DFT results

With GGA-PBEsol, we obtain for MgGaSiN<sub>3</sub> (Cc, monoclinic) (+2% biaxial strain in the (001) plane) a conduction-band effective mass of 0.29 m₀.
With SevenNet-l3i5 (machine-learned potential), we obtain for GdScCu4 (Pmna) a formation energy per atom of -0.24 eV per atom.
With r²SCAN, we obtain for Ni<sub>3</sub>Mn<sub>3</sub>Ga<sub>2</sub> (Pmmm, orthorhombic) (remark: not the ground state) a calculated E<sub>g</sub> of 0.00 eV.
Calculations on CF<sub>4</sub> (C2/c, monoclinic) (at 8 GPa) with DFT-LDA yield a calculated minimum direct energy gap of 10.53 eV.
With HSE06+D3, we obtain for LuGaCl<sub>6</sub> (C2, monoclinic) (on the lattice of InGaCl6) a strong-absorption onset (α = 10 μm⁻¹) of 5.451 eV, a reflectivity at 589 nm of 8.363 %, a refractive index n (λ = 589 nm) of 1.814, an absorption index k at 589 nm of 0.000, a refractive index n (λ = 193 nm) of 2.012 and an absorption index k at 193 nm of 0.219.
Calculations on Ag<sub>2</sub>HgSnSTe<sub>3</sub> (Cc, monoclinic) with r²SCAN yield a Hill shear modulus of 12.90 GPa, a Young's modulus E in the Hill approximation of 35.17 GPa, a VRH Poisson's ratio of 0.363, a longitudinal sound velocity v<sub>l</sub> (polycrystalline) of 3.092 km s⁻¹, a transverse wave speed c<sub>T</sub> in a polycrystalline solid of 1.435 km s⁻¹ and a Debye temperature derived from elastic moduli of 152.4 K.
With r²SCAN, we obtain for La4Au3Zn (Pmm2) a lowest q = 0 optical phonon frequency ν<sub>opt</sub> (minus sign if imaginary) of 17.19 cm⁻¹.
Calculations on Ta<sub>2</sub>MoCo<sub>8</sub>Ni (P3m1, trigonal) with PET-OMat-S (machine-learned potential) yield an elastic stiffness constant C<sub>44</sub> of 64.70 GPa, a VRH Poisson's ratio of 0.311, a longitudinal sound velocity v<sub>l</sub> (polycrystalline) of 5.258 km s⁻¹, a transverse wave speed c<sub>T</sub> in a polycrystalline solid of 2.751 km s⁻¹ and a Debye temperature derived from elastic moduli of 399.2 K.
With r²SCAN, we obtain for Mn<sub>3</sub>ZnSeTe<sub>3</sub> (P3m1, trigonal) (on the lattice of Cd3ZnSeTe3) an average nearest-neighbour interatomic distance of 2.712 Å and an average Mn-site bond length (4 nearest neighbors) of 2.758 Å.
With EAM (force field), we obtain for WCo<sub>2</sub> (Fd-3m, cubic) a Hill shear modulus of 83.98 GPa, a Young's modulus E in the Hill approximation of 224.1 GPa, an elastic stiffness constant C<sub>11</sub> of 314.9 GPa, an elastic stiffness constant C<sub>12</sub> of 181.0 GPa, an elastic stiffness constant C<sub>44</sub> of 97.72 GPa and a VRH Poisson's ratio of 0.334.
With rSCAN, we obtain for CsCl-type RuSi (remark: doubtful: it includes the strain energy of another functional's geometry) a relative total energy (P4/nmm phase taken as zero) of -153.9 meV atom⁻¹.
Calculations on Mn<sub>2</sub>Co<sub>5</sub>Pt (P4mm, tetragonal) (+3% biaxial strain in the (110) plane) with TM yield an electronic density of states near the Fermi level (within about 0.2 eV) of 0.852 states/eV per atom, a spin polarisation near the Fermi level of -42.30 % and a largest on-site spin moment of 3.447 μB.
Calculations on ZrSnSe<sub>2</sub>Te<sub>2</sub> (P2/m, monoclinic) with DFT-LDA yield a lowest q = 0 optical phonon frequency ν<sub>opt</sub> (minus sign if imaginary) of 31.96 cm⁻¹.
With MS1, we obtain for Ba<sub>2</sub>MgAs<sub>2</sub> (Cmc2<sub>1</sub>, orthorhombic) (remark: doubtful: it includes the strain energy of another functional's geometry) a formation energy per atom of -1.15 eV per atom.
With r²SCAN, we obtain for Ag<sub>5</sub>Te<sub>2</sub>Cl (C2/m, monoclinic) a reciprocal of the direction-averaged inverse hole effective mass of 0.554 m₀.
With DFT-LDA, we obtain for Nb<sub>3</sub>PtS<sub>8</sub> (P-3m1, trigonal) (remark: doubtful: it includes the strain energy of another functional's geometry) a formation energy per atom of -1.02 eV per atom.